rVV10 predicts that alpha-As2Te3 [C2/m] ((001) plane strained biaxially by -2%) has a lowest optical phonon frequency at Γ (imaginary shown as negative) of 37.00 cm^-1.
DFT-PBEsol gives MgZnTe2 [P-4m2] (uniaxially strained by +2.4% along [001]) a strain-induced change in total energy of 1.747 meV atom⁻¹ and a uniaxial normal stress (compression negative) of 0.807 GPa.
DFT-PBEsol predicts that LaNiCu2 [R3m] (remark: without LO-TO splitting) has a highest phonon wavenumber at q = 0 (without LO–TO splitting) of 252 cm^-1.
SevenNet-0 (machine-learned potential) gives Sc3GaInN5 [Imm2] (remark: doubtful: the cell and its end members may not have kept one structure) an energy of mixing ΔE_mix (reference states: Sc4InN5 and Ga4InN5, both in space group Immm) of -1.273 meV atom⁻¹.
LAK gives cubic antiperovskite Mg3NAs an average volume per atom of 15 Å³/atom.
r2SCAN+D3(BJ) predicts that AlIn3S8 [Cm] has a formation energy of -0.7 eV/atom.
DFT-HSE06 gives K2ZnSnTe4 [I-42m] a calculated bandgap energy of 1.4 eV.
DFT-HSE06 predicts that CdZn4Se2Te3 [R3m] (remark: without LO-TO splitting) has a highest phonon wavenumber at q = 0 (without LO–TO splitting) of 228 cm^-1.